Computed values

## CoBr2Cl (Cmcm)
GGA-PBE results
remark: doubtful: it includes the strain energy of another functional's geometry
formation energy referenced to the P63/mcm phases of CoCl3 and CoBr3: -1.968 meV per atom

## Co2BrCl5 (Amm2, orthorhombic)
LDA results
remark: doubtful: it includes the strain energy of another functional's geometry
formation energy referenced to the P63/mcm phases of CoCl3 and CoBr3: -0.139 meV per atom